Simulation summary

Formula & Symmetry & Theory & Theoretical E$_{gap}$ [eV] \\
\hline
cubic CdRbCl$_3$ & Pm$\bar{3}$m & DFT-HSE06 & 3.20 \\